{"compound": "ZrTa2NbN4", "space_group": "No. 99", "system": "(1 1 0) facet, 11.0 Å thick", "method": "r²SCAN+D3(BJ)-ATM+SOC", "remark": "doubtful", "average DOS within approximately ±0.2 eV of the Fermi level [states/eV per atom]": 0.307}
{"compound": "HfCoNiIn", "space_group": "No. 216", "system": "(1 1 0) facet, 6.6 Å thick", "method": "r²SCAN", "average DOS within approximately ±0.2 eV of the Fermi level [states/eV per atom]": 0.436, "degree of spin polarisation around EF [%]": 2.38, "largest local magnetic moment (spin contribution) [μ_B]": 1.562}
{"compound": "Mg3YSc3", "space_group": "No. 176", "system": "(0001) facet, 5.2 Å thick", "method": "HSE03", "average DOS within approximately ±0.2 eV of the Fermi level [states/eV per atom]": 1.632}
{"compound": "Hf2Sn", "space_group": "I4/mmm", "system": "(001) surface, 19.2 Å film", "method": "rev-vdW-DF2", "average DOS within approximately ±0.2 eV of the Fermi level [states/eV per atom]": 1.033}
{"compound": "PdNi2P", "space_group": "No. 63", "system": "(0 0 1) facet, 13.0 Å thick", "method": "GGA-PBEsol", "average DOS within approximately ±0.2 eV of the Fermi level [states/eV per atom]": 0.567}
{"compound": "Ni6In2N", "space_group": "Fm-3m", "system": "(111) surface, 8.7 Å film", "method": "N12", "average DOS within approximately ±0.2 eV of the Fermi level [states/eV per atom]": 0.725}
{"compound": "CrTiHfN3", "space_group": "No. 156", "system": "(11-20) facet, 4.6 Å thick", "method": "GGA-PBEsol", "remark": "not the ground state; doubtful", "average DOS within approximately ±0.2 eV of the Fermi level [states/eV per atom]": 0.650, "largest local magnetic moment (spin contribution) [μ_B]": 2.357}
{"compound": "Pd3Au8", "space_group": "No. 12", "system": "(0 0 1) facet, 9.9 Å thick", "method": "r²SCAN+D3(BJ)", "average DOS within approximately ±0.2 eV of the Fermi level [states/eV per atom]": 0.301}
{"compound": "Ir5Rh4", "space_group": "No. 71", "system": "(0 0 1) facet, 5.7 Å thick", "method": "HSE", "average DOS within approximately ±0.2 eV of the Fermi level [states/eV per atom]": 0.879}
{"compound": "TiNi2Si3", "space_group": "No. 139", "system": "(1 0 1) facet, 3.7 Å thick", "method": "optPBE-vdW", "average DOS within approximately ±0.2 eV of the Fermi level [states/eV per atom]": 0.586}
{"compound": "Ca2Pd2Bi", "space_group": "No. 15", "system": "(0 1 0) facet, 11.3 Å thick", "method": "GGA-PBEsol", "average DOS within approximately ±0.2 eV of the Fermi level [states/eV per atom]": 0.442}
{"compound": "Ti3NbFe2", "space_group": "No. 123", "system": "(1 1 0) facet, 10.4 Å thick", "method": "DFT-LDA", "average DOS within approximately ±0.2 eV of the Fermi level [states/eV per atom]": 0.846}
{"compound": "Fe2PtAl3", "space_group": "No. 123", "method": "DFT-LDA", "average DOS within approximately ±0.2 eV of the Fermi level [states/eV per atom]": 0.737, "degree of spin polarisation around EF [%]": -40.35, "largest local magnetic moment (spin contribution) [μ_B]": 0.272}
{"compound": "MgPtPdGe", "space_group": "No. 216", "system": "(1 1 0) facet, 6.6 Å thick", "method": "HSE", "remark": "doubtful", "average DOS within approximately ±0.2 eV of the Fermi level [states/eV per atom]": 0.314}
{"compound": "CoNi4", "space_group": "No. 87", "system": "(1 1 0) facet, 7.8 Å thick", "method": "r²SCAN", "average DOS within approximately ±0.2 eV of the Fermi level [states/eV per atom]": 1.063, "degree of spin polarisation around EF [%]": -71.40, "largest local magnetic moment (spin contribution) [μ_B]": 2.055}
{"compound": "Co2Ni2InSb", "space_group": "No. 187", "system": "(11-20) facet, 8.5 Å thick", "method": "r²SCAN", "remark": "not the ground state", "average DOS within approximately ±0.2 eV of the Fermi level [states/eV per atom]": 0.608, "degree of spin polarisation around EF [%]": -36.99, "largest local magnetic moment (spin contribution) [μ_B]": 2.020}
{"compound": "Sr2Pt4Si3", "space_group": "I-4m2", "system": "(100) surface, 8.3 Å film", "method": "HSE", "average DOS within approximately ±0.2 eV of the Fermi level [states/eV per atom]": 0.437}
{"compound": "UCoP2", "space_group": "No. 129", "system": "(1 0 0) facet, 7.3 Å thick", "method": "PBEsol+SOC", "remark": "doubtful", "average DOS within approximately ±0.2 eV of the Fermi level [states/eV per atom]": 1.736, "largest local magnetic moment (spin contribution) [μ_B]": 0.684, "magnitude of the largest atomic orbital magnetic moment [μ_B]": 0.602}
{"compound": "Sc4ZrAg", "space_group": "No. 123", "system": "(1 0 1) facet, 9.3 Å thick", "method": "DFT-LDA", "average DOS within approximately ±0.2 eV of the Fermi level [states/eV per atom]": 1.560}
{"compound": "RhPt2Ga2", "space_group": "No. 164", "system": "(11-20) facet, 8.2 Å thick", "method": "mTASK", "average DOS within approximately ±0.2 eV of the Fermi level [states/eV per atom]": 0.420}
{"compound": "URu2Si2", "space_group": "I4/mmm", "method": "r²SCAN", "remark": "not the ground state", "average DOS within approximately ±0.2 eV of the Fermi level [states/eV per atom]": 0.520, "degree of spin polarisation around EF [%]": 13.05, "largest local magnetic moment (spin contribution) [μ_B]": 2.257, "measured": "ordered moment 0.03 μB (CeCu2Si2 type, for U)"}
{"compound": "LaRhGa", "space_group": "No. 189", "system": "(10-10) facet, 12.3 Å thick", "method": "r²SCAN", "average DOS within approximately ±0.2 eV of the Fermi level [states/eV per atom]": 0.720}
{"compound": "TiIr2", "space_group": "No. 65", "system": "(0 1 0) facet, 11.8 Å thick", "method": "GGA-PBEsol", "average DOS within approximately ±0.2 eV of the Fermi level [states/eV per atom]": 0.772}
{"compound": "NaOsO3", "space_group": "Pnma", "system": "(100) surface, 10.7 Å film", "method": "HSE", "remark": "doubtful", "average DOS within approximately ±0.2 eV of the Fermi level [states/eV per atom]": 0.157}